Simulation summary

Within rev-vdW-DF2, Mo1 Sn1 Te6 Ti1 (space group Cm) (+1% biaxial strain in the (001) plane) is found to have a theoretical energy gap of 0.00 eV.
A 2D form of Ge1 Se1 (+3% biaxial strain in its plane) was studied in DFT-PBE, where its E$_{vac}$ − E$_{CBM}$ equals 3.56 eV.
Within DFT-PBEsol, Cd1 Si1 Te4 Zn1 (space group Ama2) is found to have an average electron effective mass of 0.67 m_e.
Within revPBE, Ruddlesden–Popper Sr3Ti2O7 (space group I4/mmm) (-2.4% uniaxial strain along [110]) is found to have a theoretical smallest direct gap of 2.236 eV.
A 2D form of H6 Na2 Se6 Sn1 was studied in PBEsol+D3(BJ), where its valence band maximum below the vacuum level equals 5.39 eV.
tetragonal BaTiO$_3$ (on the lattice of PbTiO3) was studied in GLLB-SC, where its average electron effective mass equals 0.79 m_e. In the lab, unstrained BaTiO3 (P4mm) shows an electron mass of 6.5 m_e.
Bi2 Mg1 O6 Sn1 (space group Cm) (on the lattice of MnBi2SnO6) was studied in DFT-PBE, where its mean NN distance equals 2.058 Å and its Mg-site bond length averaged over the 5 nearest neighbours equals 2.095 Å.
Hf1 O4 Si1 (space group I4$_1$/amd) (+3% shear strain between [110] and [001]) was studied in HSE06@PBE, where its theoretical energy gap equals 7.43 eV. Experiment gives unstrained Hf1 O4 Si1 (amorphous) a band gap of 6.0 eV.
Ge1 Si1 W1 (space group Cm) was studied in DFT (LDA), where its minimum first-shell coordination distance d$_{min}$ of W equals 2.549 Å and its maximum first-shell W–neighbour separation r$_{max}$ equals 2.727 Å.
SbFeO3 (space group R3m) (-0.75% uniaxial strain along [0001]) was studied in DFT (r2SCAN), where its hole eff. mass (directional harmonic avg.) equals 1.429 m_e, its highest spin moment of any atom equals 3.971 μ_B, its E$_{strain}$ equals 0.369 meV/atom and its σ$_{uniaxial}$ (tensile > 0) equals -0.899 GPa.
Within DFT (LDA), Hf1 O8 Ti2 V1 (space group Cmmm) is found to have a highest spin moment of any atom of 0.733 μ_B.
Within DFT (LDA), Heusler FeCo$_2$Ge (remark: doubtful) is found to have a DOS within ~0.2 eV of E$_F$ of 0.820 states/eV per atom and a spin polarization near E$_F$ of -54.21 %.
Within PET-OMat-S+D3(BJ) (machine-learned potential), Na1 O2 Sb1 (space group R$\bar{3}$m) (at 4.5 GPa) is found to have a V/N of 13.4 Å3/atom.
orthorhombic BaCl$_2$ was studied in DFT (LDA), where its Debye temperature from elastic constants equals 214.6 K.
Within DFT-PBEsol, Ge3 Si1 (space group R3m) (-3% biaxial strain in the (10-10) plane) (remark: doubtful: the gap is so narrow that the bands may be inverted) is found to have a hole eff. mass (directional harmonic avg.) of 0.098 m_e.
Within rev-vdW-DF2, F8 Li2 Ni3 (space group R$\bar{3}$m) is found to have a density of 3.858 g/cm³, a mean NN distance of 2.009 Å, a lattice constant a of 5.898 Å, a lattice constant c of 14.65 Å and a Ni-site bond length averaged over the 6 nearest neighbours of 2.010 Å.
Cu2 Ga1 In1 O4 (space group P$\bar{3}$m1) (+1.2% biaxial strain in the (0001) plane) was studied in DFT-PBE (remark: without LO-TO splitting), where its highest-frequency Γ mode without LO–TO splitting equals 688 cm⁻¹.
Within DFT-PBE, C1 Mo1 N1 Ru1 (space group P3m1) is found to have a theoretical energy gap of 0.00 eV.
Co (space group Fm-3m) was studied in DFT-PBE, where its Debye temperature from elastic constants equals 503.7 K. Experimentally, Co (Fm-3m) has a Debye temperature of 410 K (cubic).
Al3 B3 N8 Y2 (space group Pm) was studied in DFT-PBEsol, where its average electron effective mass equals 1.09 m_e.
Within DFT-PBEsol, a sheet of Mo3S4Te2 (-0.8% uniaxial strain along a shortest lattice vector) is found to have a lattice constant a of 3.228 Å, a length of lattice vector b of 16.82 Å, a mean NN distance of 2.457 Å, a vertical distance between the top and bottom atoms of 3.526 Å, a minimum first-shell coordination distance d$_{min}$ of Mo of 2.378 Å and a maximum first-shell Mo–neighbour separation r$_{max}$ of 2.703 Å.
2H-ZnS (started as wurtzite) was studied in PET-OMat-S (machine-learned potential), where its relative energy vs. the R3m polymorph equals 1.28 meV/atom.
Ge1 Mg1 N2 (space group P3m1) was studied in PBE+D3(BJ), where its V/N equals 12.3 Å3/atom.
Al2 Cd1 O4 (space group Pnma) was studied in MACE-MPA-0 (machine-learned potential), where its incompressibility equals 156 GPa.